Computed values

Compound & System & Functional & Remark & C_Q (e²qQ/h) of ⁷¹Ga [MHz] & Quadrupole asymmetry parameter η \\
\hline
amorphous InGaZnO4 of low density (5.24 g/cm³) & Ga atom (bonded to 4 O; 2.43 Å from the defect) at an O vacancy holding two H (charge +2; as one H on metal and a hydroxyl; the missing O was bonded to 2 Ga and 1 Zn; nearest metals Ga at 1.7 Å, Ga at 1.9 Å, In at 4.0 Å, Ga at 4.0 Å and Zn at 4.2 Å) & r2SCAN & such values missed their lab check; a learned potential made the glass & 9.3 & 0.27 \\